First-principles data

monoclinic Ga<sub>2</sub>HfCl<sub>4</sub>F<sub>2</sub> [C2/m]; r²SCAN; r2SCAN gap without the coupling 3.58 eV
orthorhombic KCu<sub>2</sub>NbSe<sub>4</sub> [Ama2]; r²SCAN+rVV10; bulk over shear modulus 2.18; longitudinal sound speed 3.05 km/s; transverse sound speed 1.62 km/s; mean sound speed 1.82 km/s; Debye temperature 184 K; minimum lattice thermal conductivity 0.41 W/(m K)
rhombohedral Y<sub>2</sub>PdTe [R3m]; r²SCAN+rVV10; field gradient Vzz (Pd) 3.78 ×10²¹ V/m²; field gradient's asymmetry (Pd) 0.00; quadrupole coupling size (Pd) 60.4 MHz; highest NQR line (Pd) 18.1 MHz; field gradient Vzz (Te) 8.94 ×10²¹ V/m²; field gradient's asymmetry (Te) 0.00
tetragonal ZrFeNiSi<sub>2</sub> [I-4m2]; r²SCAN; electrons per atom (filled shells, Zr 4d) 3.1; band centre from the Fermi level (filled shells, Zr 4d) -2.62 eV; electrons per atom (filled shells, Fe 3d) 7.0; band centre from the Fermi level (filled shells, Fe 3d) -1.99 eV; electrons per atom (filled shells, Ni 3d) 8.9; band centre from the Fermi level (filled shells, Ni 3d) -2.68 eV